DFT results

tetragonal Be2CuGaTe4 (space group I-42m, no. 121), Se-on-Te substitution, 1 in 16
functional: r²SCAN
substitution energy: -0.50 eV

Mo2SSe2Te (space group Pmn21), neutral Mo vacancy (next to 3 S and 3 Se), 24-atom cell, from the pure elements
functional: HSE06
remark: doubtful: it includes the strain energy of another functional's geometry
formation energy: 5.74 eV

tetragonal HfZrGe2As2 (space group P4mm, no. 99)
functional: HSE06
density of states within about 0.4 eV of the Fermi level: 0.262 states/eV per atom

Mg4Pt2Ga3, (100) film, about 14 Å thick (on the ordered crystal's own axes), with Al for the outermost Mg
functional: HSE06
computed band gap: 0.00 eV

Ni3Au2In2 (space group R-3m), (0001) surface, 6.7 Å film
functional: PBEsol
remark: doubtful
density of states within about 0.2 eV of the Fermi level: 0.582 states/eV per atom

B8As3P5 (space group Cm)
functional: r²SCAN
formation energy: -0.33 eV/atom

trigonal MgZn7S5Se3 (space group P3m1, no. 156), neutral S on the Se site (site 3 of 3), 48-atom cell, from the pure elements
functional: r²SCAN
formation energy: -0.33 eV

orthorhombic Rh3Zn2Al (space group Cmmm, no. 65)
functional: PET-OMAD-S (machine-learned potential)
remark: without LO-TO splitting
highest zone-center phonon: 325 cm-1